LaCoSn6 (space group P4/mmm) was studied in PET-OMat-S (machine-learned potential) (remark: without LO-TO splitting), where its maximum zone-center phonon frequency (no LO-TO splitting) equals 152 cm⁻¹. Within PET-OMat-S+D3(BJ) (machine-learned potential), Ca1 Cl6 Pd1 (space group R-3m) (remark: without LO-TO splitting) is found to have a maximum zone-center phonon frequency (no LO-TO splitting) of 325 cm⁻¹. N1 Ni2 (space group Pbcn) was studied in DFT-PBEsol (remark: without LO-TO splitting), where its maximum zone-center phonon frequency (no LO-TO splitting) equals 585 cm⁻¹. As1 Na1 Rh1 (space group P213) was studied in SevenNet-0 (machine-learned potential) (remark: without LO-TO splitting), where its maximum zone-center phonon frequency (no LO-TO splitting) equals 277 cm⁻¹. La2 Mn3 Sn4 Zn1 (space group P-4m2) was studied in SevenNet-l3i5 (machine-learned potential) (remark: not the ground state; without LO-TO splitting), where its maximum zone-center phonon frequency (no LO-TO splitting) equals 185 cm⁻¹. C1 Mg1 Sc3 (space group Cmmm) was studied in MACE-MPA-0 (machine-learned potential) (remark: without LO-TO splitting), where its maximum zone-center phonon frequency (no LO-TO splitting) equals 411 cm⁻¹. Within PET-OMat-S (machine-learned potential), BaSr2Li4 (space group Immm) (remark: without LO-TO splitting) is found to have a maximum zone-center phonon frequency (no LO-TO splitting) of 270 cm⁻¹. L10 NiFe (space group P4/mmm) (+2.25% uniaxial strain along [110]) was studied in DFT-r2SCAN (remark: without LO-TO splitting), where its maximum zone-center phonon frequency (no LO-TO splitting) equals 306 cm⁻¹.